Simulation summary

crystal, space group, method, mean distance from the S site to its 3 nearest neighbours [Å]
CrPt₃S₈, No. 12, rev-vdW-DF2, 2.396
AgO₅S₂, No. 15, r2SCAN+D3(BJ), 1.558